First-principles data

When ordered CaAgTeI₀.₅Cl₀.₅ [C2/m, no. 12] is calculated with rev-vdW-DF2, the heat of formation is -1.26 eV per atom. We ran r2SCAN meta-GGA on Co₂La₂Mg [Immm, no. 71] and found that its N(E) within ~0.2 eV of EF is 0.633 states/eV per atom. We ran PET-OMat-S+D3(BJ) (machine-learned potential) on Ga4Se3S [Pmc21] and found that its polycrystalline shear modulus in the Voigt-Reuss-Hill approximation is 19.04 GPa, its Young's modulus (Voigt–Reuss–Hill average) is 47.24 GPa and its polycrystalline Poisson's ratio ν (Hill average) is 0.240. When a nanosheet of InSbS₂Se [P2₁/m, no. 11] (2 layers) is calculated with HSE06+D3, the valence band maximum below the vacuum level is 6.24 eV. We ran SOGGA11 on a Pd dopant on a Pt site in half-Heusler BiPtYb (1 in 16) (remark: doubtful: it includes the strain energy of another functional's geometry) and found that its substitutional energy is 0.14 eV. When a neutral Kr interstitial in Mg₂EuSb₂ [P3̄m1, no. 164] (30-atom cell) is calculated with TM, the N(E) within ~0.4 eV of EF is 1.429 states/eV per atom, the spin polarization ratio near the Fermi energy is 97.21 %, the total magnetization of the cell is 42 Bohr magnetons and the maximum site-projected spin moment is 6.514 Bohr magnetons. We ran DFT-LDA on a (001)-oriented surface of manganese disilicide (MnSi₂) [I4/mmm, no. 139] (3.7 Å film) and found that its E_vac − EF is 4.88 eV. We ran HISS on Sr₅As₃ [P6₃/mcm, no. 193] and found that its N(E) within ~0.4 eV of EF is 0.206 states/eV per atom. We ran r2SCAN meta-GGA on an As dopant on a Te site (next to 1 In and 2 Sc) in InScTe₃ [Cc, no. 9] (1 in 18) (remark: doubtful: it includes the strain energy of another functional's geometry) and found that its substitutional energy is 1.48 eV. We ran DFT-LDA on a (110)-oriented surface of CoMn₂V [Fm3̄m, no. 225] (4.0 Å film) (remark: doubtful) and found that its N(E) within ~0.2 eV of EF is 1.280 states/eV per atom, its spin polarization ratio near the Fermi energy is -44.34 % and its maximum site-projected spin moment is 2.821 Bohr magnetons. When the (100) surface of Y3GeTe2 [Immm] (8.4 Å film) is calculated with HISS, the N(E) within ~0.2 eV of EF is 0.455 states/eV per atom. We ran r2SCAN+SOC on the (10-11) surface of Pd2Sn4Sb [R-3m] (7.7 Å film) and found that its calculated E_gap is 0.00 eV. We ran TASK on a U dopant on a Th site in FeThH₆ [R3̄m, no. 166] (1 in 4) and found that its calculated largest Eg near the Fermi energy is 0.567 eV and its calculated occupied-unoccupied gap is 0.206 eV. We ran r2SCAN meta-GGA on a Mg dopant on a Hf site (4-fold site) in Hf₃Si₂ [P4/mbm, no. 127] (1 in 24) and found that its N(E) within ~0.4 eV of EF is 0.587 states/eV per atom. We ran DFT (PBEsol) on a (110)-oriented film of lanthanum monoantimonide (LaSb) (about 15 Å thick, with Gd for the outermost La) and found that its mean nearest-neighbour (NN) spacing is 3.292 Å, its thickness d from the bottommost to the topmost atom is 11.79 Å and its nearest-neighbour distance from a substitution site to the rest of the slab is 3.157 Å. We ran r2SCAN+rVV10 on a Pb dopant on a Ge site in La₄GeAs₂ [I4̄2d, no. 122] (1 in 4) and found that its N(E) within ~0.4 eV of EF is 0.761 states/eV per atom.